First-principles data

We ran evGW0@r2SCAN on ClCuI2 in P21/m, no. 11 and found that its calculated bandgap energy is 1.4 eV. When the (010) surface of Ca2Pd2Ga in C2/c (8.5 Å film) is calculated with r2SCAN meta-GGA, the calculated bandgap energy is 0.0 eV. We ran r2SCAN meta-GGA on the (100) surface of Cd4HgS4Te in Imm2, no. 44 (4.2 Å film) and found that its calculated bandgap energy is 1.6 eV. We ran sX-LDA on a (100)-oriented slab of Cs3I5Rb2 (about 8 Å thick ({211} on the underlying cubic axes)) and found that its calculated bandgap energy is 3.2 eV. When the (110) surface of Mg5Sn2 in Ibam, no. 72 (13.1 Å film) is calculated with OFR2, the calculated bandgap energy is 0.0 eV. When the (10-10) surface of KTe2Y in R-3m, no. 166 (7.7 Å film) is calculated with HSE06 hybrid DFT, the calculated bandgap energy is 1.0 eV. We ran HSE06 hybrid DFT on the (110) surface of Fe4Hf5Ta in P4/mmm, no. 123 (6.6 Å film) and found that its calculated bandgap energy is 0.0 eV. We ran HSEsol on the (11-20) surface of CHf2Se in P63/mmc, no. 194 (5.1 Å film) and found that its calculated bandgap energy is 0.0 eV. When the (100) surface of AlCoCu5 in I4mm, no. 107 (3.9 Å film) is calculated with HSE06 hybrid DFT, the calculated bandgap energy is 0.0 eV. When a (100)-oriented slab of dihafnium silicide (Hf2Si) (about 10 Å thick, with Ti for the outermost Hf) is calculated with HSE06 hybrid DFT, the calculated bandgap energy is 0.0 eV. We ran HSE06 hybrid DFT on Co2SiZn in Cmmm, no. 65 and found that its calculated bandgap energy is 0.0 eV. When the (10-10) surface of Ag2S6TeV3 in P-62m, no. 189 (4.7 Å film) is calculated with HSE06 hybrid DFT, the calculated bandgap energy is 0.0 eV. We ran HSE06 hybrid DFT on the (100) surface of B2Ba2MnO6 in C2/m, no. 12 (12.5 Å film) (remark: not the ground state; doubtful: two programs disagree under PBEsol) and found that its calculated bandgap energy is 3.1 eV. We ran r2SCAN meta-GGA on the (100) surface of HfSe in I41md, no. 109 (8.8 Å film) and found that its calculated bandgap energy is 0.0 eV. We ran optB88-vdW on Al3ScZr2 in Imma, no. 74 and found that its calculated bandgap energy is 0.0 eV. When the (11-20) surface of FeMnNi2 in R3m, no. 160 (3.7 Å film) is calculated with r2SCAN meta-GGA, the calculated bandgap energy is 0.0 eV.